Calculated properties

formula, symmetry, functional, remark, result, observed
ScHf3Ti2, "Amm2, #38", PET-OMAD-S (machine-learned potential), -, shear modulus (Hill average) 41.06 GPa; Young's modulus (Hill average) 106.4 GPa; highest zone-centre vibration of the computed cell 225.7 cm⁻¹; energy of mixing from ScTi5 and ScHf5 in the P-62m structure 30.73 meV/atom; Poisson's ratio (Hill average) 0.296; longitudinal speed of sound in a polycrystal 3.909 km/s, -
NaLiBe2Sb2, P-3m1, PET-OMAD-S (machine-learned potential), -, shear modulus (Hill average) 19.75 GPa; Young's modulus (Hill average) 50.25 GPa; elastic constant C11 108.2 GPa; elastic constant C12 22.32 GPa; elastic constant C13 15.12 GPa; elastic constant C33 42.82 GPa, -
CdSnZn2Te4, I-4, PET-OMat-S (machine-learned potential), doubtful: the cell is unstable against strain in DFT, shear modulus (Hill average) 6.67 GPa; Young's modulus (Hill average) 18.78 GPa; elastic constant C11 46.91 GPa; elastic constant C12 29.82 GPa; elastic constant C13 28.74 GPa; elastic constant C33 40.57 GPa, -
ZrReSn2S8, "C2/m, #12", PET-MAD-S 1.6 (machine-learned potential), -, shear modulus (Hill average) 24.98 GPa; Young's modulus (Hill average) 62.45 GPa; Poisson's ratio (Hill average) 0.250; longitudinal speed of sound in a polycrystal 4.031 km/s; transverse speed of sound in a polycrystal 2.327 km/s; elastic Debye temperature 269.9 K, -
MgZn3STe3, "Pmm2, #25", SevenNet-0 (machine-learned potential), -, shear modulus (Hill average) 14.45 GPa; Young's modulus (Hill average) 38.99 GPa; highest zone-centre vibration of the computed cell 277.7 cm⁻¹; energy of mixing from Mg4STe3 and Zn4STe3 in the Pmm2 structure -21.62 meV/atom; Poisson's ratio (Hill average) 0.350; longitudinal speed of sound in a polycrystal 3.638 km/s, -
Ge3Pb5, "P-43m, #215", PET-OMAD-S (machine-learned potential), -, shear modulus (Hill average) 11.67 GPa; Young's modulus (Hill average) 31.69 GPa; elastic constant C11 47.82 GPa; elastic constant C12 31.61 GPa; elastic constant C44 14.91 GPa; Poisson's ratio (Hill average) 0.357, -
Rb3YBr6, R-3, DFT (PBEsol), -, shear modulus (Hill average) 4.08 GPa; Young's modulus (Hill average) 11.00 GPa; elastic constant C11 21.90 GPa; elastic constant C12 12.30 GPa; elastic constant C13 7.95 GPa, -
MgZr3P, "Pm-3m, #221", MACE-MPA-0 (machine-learned potential), -, shear modulus (Hill average) 35.39 GPa; Young's modulus (Hill average) 93.47 GPa; elastic constant C11 206.9 GPa; elastic constant C12 26.79 GPa; elastic constant C44 16.68 GPa; Poisson's ratio (Hill average) 0.321, -
TaMoRu3Ir3, "P-6m2, #187", PET-OMAD-S (machine-learned potential), -, shear modulus (Hill average) 159.7 GPa; Young's modulus (Hill average) 409.2 GPa; elastic constant C11 526.3 GPa; elastic constant C12 211.0 GPa; elastic constant C13 182.3 GPa; elastic constant C33 600.8 GPa, -
GaAl3P3Sb, "P3m1, #156", DFT (PBEsol), -, shear modulus (Hill average) 36.96 GPa; Young's modulus (Hill average) 94.98 GPa; elastic constant C11 123.9 GPa; elastic constant C12 52.35 GPa; elastic constant C13 38.82 GPa; elastic constant C33 156.0 GPa, -
TiWSi2O8, Imm2, MACE-MPA-0 (machine-learned potential), -, shear modulus (Hill average) 108.4 GPa; Young's modulus (Hill average) 281.4 GPa; highest zone-centre vibration of the computed cell 835.6 cm⁻¹; Poisson's ratio (Hill average) 0.298; longitudinal speed of sound in a polycrystal 7.968 km/s; transverse speed of sound in a polycrystal 4.272 km/s, -
KNaCu2Se2, P-3m1, DFT (PBEsol), -, shear modulus (Hill average) 24.46 GPa; Young's modulus (Hill average) 61.50 GPa; elastic constant C11 121.1 GPa; elastic constant C12 49.25 GPa; elastic constant C13 15.91 GPa; elastic constant C33 41.85 GPa, -
BaB2SiSe6, "P1, #1", DFT (PBEsol), -, shear modulus (Hill average) 24.65 GPa; Young's modulus (Hill average) 61.67 GPa; Poisson's ratio (Hill average) 0.251; longitudinal speed of sound in a polycrystal 3.849 km/s; transverse speed of sound in a polycrystal 2.220 km/s, -
HfNiSi, "Pnma, #62", PET-OMAD-S (machine-learned potential), -, shear modulus (Hill average) 99.91 GPa; Young's modulus (Hill average) 250.7 GPa; Poisson's ratio (Hill average) 0.255; longitudinal speed of sound in a polycrystal 5.434 km/s; transverse speed of sound in a polycrystal 3.117 km/s; elastic Debye temperature 424.9 K, -
Hg2SiSe2S2, "P1, #1", MACE-MPA-0 (machine-learned potential), -, shear modulus (Hill average) 16.04 GPa; Young's modulus (Hill average) 40.86 GPa; highest zone-centre vibration of the computed cell 452.7 cm⁻¹; energy of mixing from Hg2SiS4 and Hg2SiSe4 in the I-4 structure 5.324 meV/atom; Poisson's ratio (Hill average) 0.274; longitudinal speed of sound in a polycrystal 2.953 km/s, -
Zn5S4Te, "I-4, #82", PET-OMat-S+D3(BJ) (machine-learned potential), -, shear modulus (Hill average) 30.51 GPa; Young's modulus (Hill average) 79.71 GPa; elastic constant C11 102.5 GPa; elastic constant C12 47.16 GPa; elastic constant C13 56.16 GPa; elastic constant C33 93.21 GPa, -
Cd5S4Te, R3m, DFT (PBEsol), -, shear modulus (Hill average) 15.67 GPa; Young's modulus (Hill average) 42.97 GPa; elastic constant C11 78.15 GPa; elastic constant C12 47.78 GPa; elastic constant C13 39.52 GPa; elastic constant C33 88.67 GPa, -
YCuSnS3, "P2_1/m, #11", SevenNet-l3i5 (machine-learned potential), -, shear modulus (Hill average) 17.84 GPa; Young's modulus (Hill average) 46.43 GPa; Poisson's ratio (Hill average) 0.302; longitudinal speed of sound in a polycrystal 3.689 km/s; transverse speed of sound in a polycrystal 1.966 km/s; elastic Debye temperature 233.2 K, -
CdSbP, "I2_12_12_1, #24", SevenNet-l3i5 (machine-learned potential), -, shear modulus (Hill average) 10.36 GPa; Young's modulus (Hill average) 27.52 GPa; Poisson's ratio (Hill average) 0.328; longitudinal speed of sound in a polycrystal 2.758 km/s; transverse speed of sound in a polycrystal 1.395 km/s; elastic Debye temperature 154.1 K, -
LiTaO2, "P6_3/mmc, #194", MACE-MPA-0 (machine-learned potential), -, shear modulus (Hill average) 97.42 GPa; Young's modulus (Hill average) 245.9 GPa; elastic constant C11 338.3 GPa; elastic constant C12 130.0 GPa; elastic constant C13 65.04 GPa; elastic constant C33 356.1 GPa, -
Ba2TeSe2S, "P1, #1", MACE-MPA-0 (machine-learned potential), -, shear modulus (Hill average) 8.29 GPa; Young's modulus (Hill average) 22.44 GPa; highest zone-centre vibration of the computed cell 330.3 cm⁻¹; Poisson's ratio (Hill average) 0.354; longitudinal speed of sound in a polycrystal 2.822 km/s; transverse speed of sound in a polycrystal 1.343 km/s, -
Ti4Mo, "C2/m, #12", EAM (force field), -, shear modulus (Hill average) 47.23 GPa; Young's modulus (Hill average) 125.7 GPa; Poisson's ratio (Hill average) 0.331; longitudinal speed of sound in a polycrystal 5.824 km/s; transverse speed of sound in a polycrystal 2.930 km/s; elastic Debye temperature 377.8 K, "Ti0.8Mo0.2 (alloy, bcc (β), Im-3m): Debye temperature = 305 K (calorimetric, low-temperature specific heat)"
CdZn4S3Te2, "R3m, #160", PET-OMAD-S (machine-learned potential), -, shear modulus (Hill average) 21.60 GPa; Young's modulus (Hill average) 57.70 GPa; elastic constant C11 89.54 GPa; elastic constant C12 44.76 GPa; elastic constant C13 36.75 GPa; elastic constant C33 112.0 GPa, -
CuIn3N2S2, P-4m2, HSE06 hybrid DFT, -, shear modulus (Hill average) 38.26 GPa; Young's modulus (Hill average) 101.7 GPa; elastic constant C11 167.8 GPa; elastic constant C12 51.48 GPa; elastic constant C13 83.64 GPa; elastic constant C33 123.5 GPa, -